DFT results

Task: estimate the LAK on r2SCAN geometries result for an O atom (bonded to 2 In, 1 Ga and 1 Zn; 2.94 Å from the defect) at an O vacancy holding one H (charge +1; as H on metal; the missing O was bonded to 1 Ga and 2 Zn; nearest metals Ga at 1.8 Å, Zn at 2.0 Å, Zn at 2.3 Å, Zn at 2.9 Å and Zn at 3.2 Å) in amorphous In-Ga-Zn oxide (In:Ga:Zn = 5:1:3) (remark: such values missed their lab check; a learned potential made the glass).
Answer: quadrupole coupling C_Q of ¹⁷O 1.99 MHz

Task: estimate the a collision-limit estimate on CCSD(T)//PBE0-D3(BJ) result for the gas-phase reaction TaF4(NMe2) → TaF4 + NMe2 (remark: not checked against measurements).
Answer: log10 of an upper bound on the high-pressure rate constant in s⁻¹ (200 °C) -21.2, log10 of an upper bound on the high-pressure rate constant in s⁻¹ (300 °C) -14.1 and log10 of an upper bound on the high-pressure rate constant in s⁻¹ (400 °C) -9.2

Q: What does DFT-r2SCAN give for interstitial C in YSi [Cmcm] (remark: not checked against measurements)?
A: The formation energy relative to that of C's most stable site (extreme Y-rich limit, where a native defect costs no energy) is 0.86 eV, the formation energy relative to that of C's most stable site (extreme Si-rich limit, where a native defect costs no energy) is 0.00 eV and the formation energy relative to that of C's most stable site (chemical potentials midway between their two extremes) is 0.00 eV.

Task: estimate the HISS result for the molecular O2 interstitial defect in low-density a-InGaZnO4 (5.24 g/cc) (Fermi level at the conduction band minimum, against O2 gas) (remark: a learned potential made the glass; not checked against measurements, and a related check on crystals missed; without dispersion).
Answer: standard deviation over sites beside voids of the formation energy (charge 0) 0.10 eV, standard deviation over sites beside voids of the formation energy (charge -1) 0.28 eV and standard deviation over sites beside voids of the formation energy (charge -2) 0.41 eV

Q: What does a collision-limit estimate on ωB97M(2)//PBE0-D3(BJ) give for the gas-phase reaction Ir(MeCp)(CO)2 → Ir(MeCp)(CO) + CO (remark: not checked against measurements; a ground state's spin is unsure)?
A: The log10 of an upper bound on the high-pressure rate constant in s⁻¹ (200 °C) is -13.9, the log10 of an upper bound on the high-pressure rate constant in s⁻¹ (300 °C) is -8.2 and the log10 of an upper bound on the high-pressure rate constant in s⁻¹ (400 °C) is -4.2.

Task: estimate the HSE06-D3(BJ)//r2SCAN+rVV10 result for the reaction O-H* + Mo(NtBu)2(NMe2)2 → O-Mo(NtBu)2(NMe2)* + HNMe2 (Mo(NtBu)2(NMe2)2 = bis(tert-butylimido)bis(dimethylamido)molybdenum) at a full inhibitor layer of aniline (bound by aniline + OH* → C6H6N* + H2O; 4.5 per nm²), less one molecule per cell, on amorphous Al2O3 film surface with an areal OH density of 7.2/nm² (1.11 nm² cell) (remark: not checked against measurements; from a constrained structure, not a true saddle; one patch of a glass that a learned potential made; the slab has a lower form).
Answer: transition-state energy (relative to the separated reactants) 5.70 eV and shift of the transition-state energy by the inhibitor (inhibited less uninhibited surface, each at its best site) 6.91 eV

Q: What does r2SCAN+rVV10 give for Al(CH3)3 on a clean RuAl(110) slab (coverage 1.00 per nm², intact)?
A: The work function change on adsorption is -0.47 eV.

Q: What does transition-state theory on rev-vdW-DF2//r2SCAN+rVV10 give for the etch step (*O)SiF3 + CF2(g) → SiF3-CF2-*O (CF2 inserting into the Si-O back bond; once the site has reacted with 1 HF) on amorphous SiO2 slab carrying 4.1 F atoms per nm² of surface (at a site with one Si that starts bonded to F at 1.56, F at 1.57, F at 1.57 and O at 1.61 Å, whose 1.61 Å bond breaks, 1.45 nm² cell) (remark: r2SCAN+rVV10 missed its lab check on barriers; one patch of a glass that a learned potential made; one site of one small amorphous model; the surface is metastable, as it has a lower form)?
A: The log10 of the rate of crossing the barrier in s⁻¹ (from the gas at 1 Torr, per free site, 25 °C) is -6.8, the log10 of the rate of crossing the barrier in s⁻¹ (from the gas at 1 Torr, per free site, 250 °C) is -3.8, the log10 of the rate of crossing the barrier in s⁻¹ (from the gas at 1 Torr, per free site, 600 °C) is -2.1 and the log10 of the rate constant of crossing the barrier in s⁻¹ (from the adsorbed state, 25 °C) is 1.4.

Q: What does HSE06 ΔSCF on r2SCAN+rVV10 geometries give for an O atom (in C9H21O3Ti; bonded to C and Ti; one of 3 alike) of the adsorbed product of the step N-H* + Ti(OiPr)4 → N-Ti(OiPr)3* + iPrOH on β-Si3N4(0001) slab terminated by 6.0 NH2 and 6.0 NH per square nanometer of surface (coverage 0.67 per nm²) (remark: its lab check passed, but had no case like this; the product may have lower forms)?
A: The core-level O 1s binding energy (from the vacuum level of the adsorbate-free surface, calibrated to one measured line) is 535.42 eV.

Task: estimate the DD-RSH-CAM result for zinc in an interstitial position (Zn_{i}) in cubic AlAs4In3 [P-43m, cubic] (an ordered alloy) (remark: a further charge may be stable; a lower state may be missing; this method missed its lab check).
Answer: highest stable charge 2 e and lowest stable charge 0.00 e

Q: What does PBEsol + non-self-consistent spin-orbit coupling on rescaled r2SCAN geometries give for an isolated 0.63 nm thick (100) slab of cubic Mo (molybdenum) [Im-3m, cubic] (4 atomic layers) (remark: functionals differ widely on its moments)?
A: The density of states at the Fermi level is 1.45 states/(eV atom).

Task: estimate the HISS result for a vacant Ga site with added H near the interface between amorphous SiO2 and the amorphous InGaZnO4 beneath it (2.6 Å into the amorphous InGaZnO4 from interface 1) (remark: one site in one model; shallow levels aren't counted; includes a wider rearrangement of the stack).
Answer: stable charge with the Fermi level at the VBM of amorphous InGaZnO4 3 e and stable charge with the Fermi level at the CBM of amorphous InGaZnO4 -2 e